First-principles data

* Ru(C2H5)Cl3 adsorbed on Ru(0001): rev-vdW-DF2 net Bader charge on the adsorbate -0.92 e, work function change on adsorption (one adsorbate per 1.02 nm²) -0.87 eV, highest harmonic wavenumber of the adsorbate 3046 cm-1
* organosilicate glass (SiCOH) with one methyl group to three Si (modelled as Si30C10O55H30), reaction Si-CH3 + HCl → Si-Cl + CH4 of one molecule with one Si-CH3 bond, at one 1.83 Å bond picked as typical, with the attacked Si bonded to 3 O and 1 C, and the leaving C to 3 H and 1 Si at angles of 110°, 110° and 112° to the bond: PBE0-D3(BJ) on r2SCAN+rVV10 geometries (remark: the same calculation in r2SCAN+rVV10 missed its lab check on reaction energies; the glass is a bond-switching model) reaction energy (from the free gas and the empty glass, with the by-product removed to the gas, negative if favourable) -0.93 eV
* cubic dysprosia, Mg on the Dy site, Wyckoff 8a site with 6 O neighbours, mean distance 2.28 Å, under the most favourable growth conditions, Δμ_Mg = -4.85 eV and Δμ_Dy = -7.83 eV relative to the elemental phases: r2SCAN with HSE06 band edges (remark: the guest's 4f shell is frozen; not checked against measurements) formation energy with Fermi level at valence band top (charge +1) 1.78 eV, formation energy with Fermi level at valence band top (charge -1) 3.46 eV, formation energy with Fermi level in mid gap 0.73 eV
* non-defect O atom near the interface of a-In3GaZn2O8 with an a-Al2O3 overlayer, 3.9 Å into the amorphous In3GaZn2O8 from interface 1, total charge +1, reaction: O-H → H on another O, sought towards the channel's middle: HSE06 (remark: one path at one site in one model; may include a change elsewhere in the stack; the products have a lower arrangement; not checked against measurements) reaction energy (final less initial state) 0.29 eV
* CH3N(C)CH3 adsorbed on Al/Ni-terminated NiAl(110): rev-vdW-DF2 shortest bond from adsorbate C to surface Ni 1.91 Å, shortest bond from adsorbate C to surface Al 2.32 Å, longest C-N bond length within the adsorbate 1.46 Å
* alpha-quartz SiO2 (P3221), interstitial N, charge -1, C1 symmetry, atom: the defect's N, with 1 O and 2 Si as neighbours: r2SCAN on-site force constant (stiffest axis, with all other atoms held) 51.0 eV/Å², on-site force constant (middle axis, with all other atoms held) 32.0 eV/Å², on-site force constant (softest axis, with all other atoms held) 6.78 eV/Å²
* reaction acac* → CH3CCHC(CH3)O* + O* on Si-terminated CoSi2(111), acac: acetylacetonate: harmonic transition-state theory on RPBE//rev-vdW-DF2 log10 of the forward rate constant in s⁻¹ (200 °C) 3.9, log10 of the forward rate constant in s⁻¹ (300 °C) 5.2, log10 of the forward rate constant in s⁻¹ (400 °C) 6.1, log10 of the backward rate constant in s⁻¹ (300 °C, per site at unit coverages) 7.5
* a-InGaO (In:Ga = 2:1), In atom (neighbours O at 2.12, 2.16, 2.16, 2.19, 2.29 and 2.39 Å; nearest metal Ga at 3.13 Å; 2.61 Å from the defect) at interstitial H (charge +1; as a hydroxyl; nearest metals In at 2.4 Å, In at 2.6 Å, In at 2.7 Å, In at 2.7 Å and Ga at 2.9 Å): LAK ΔSCF on r2SCAN geometries (remark: not checked against measurements; a learned potential made the glass; without the cell's charged background, about 0.2 eV higher per unit of positive charge) core-level In 3d binding-energy shift (relative to its element's mean in the defect-free film) 0.35 eV
* 8-formula-unit BaTiO3 perovskite supercell with 2 Sn substituted for Ti, single stress-free SQS cell, Cm: r2SCAN+rVV10 (remark: not checked against measurements) mean bond length of Ba 2.853 Å, shortest bond of Ba 2.773 Å, effective coordination number of Ba 11.9, largest displacement of Ba from its ideal site 0.10 Å, mean bond length of Sn 2.059 Å, shortest bond of Sn 2.033 Å
* gas-phase reaction NH2Cl → NHCl + H: a collision-limit estimate on ωB97M(2)//PBE0-D3(BJ) (remark: not checked against measurements) log10 of an upper bound on the high-pressure rate constant in s⁻¹ (200 °C) -25.7, log10 of an upper bound on the high-pressure rate constant in s⁻¹ (300 °C) -18.3, log10 of an upper bound on the high-pressure rate constant in s⁻¹ (400 °C) -13.1
* bare W(110), reaction Ru(EtCp)2 → C14H17Ru* + H* (by C-H scission; Ru(EtCp)2 = bis(ethylcyclopentadienyl)ruthenium) at a full inhibitor layer of acetic acid (bound by AcOH → C2H3O2* + ½ H2; 7.4 per nm²), 1.48 nm² cell, gas at 10 Pa: transition-state theory on rev-vdW-DF2//r2SCAN+rVV10 (remark: not checked against measurements; from a constrained structure, not a true saddle; the inhibitors move aside, over an unknown barrier; with estimated vibrations) Arrhenius activation energy of the reaction from the adsorbed state (250 °C) 3.51 eV, log10 of the rate constant of the reaction from the adsorbed state in s⁻¹ (250 °C) -21.2, log10 of the reaction probability per collision (250 °C) -35.7
* NMe3 adsorbed on Si0.5Ge0.5(100)-(2×1), with one H on each dimer atom, associative (non-dissociative) adsorption at 0.82 nm⁻²: r2SCAN+rVV10 (remark: not checked against measurements; one random arrangement of the alloy) adsorption energy (negative if bound) -0.29 eV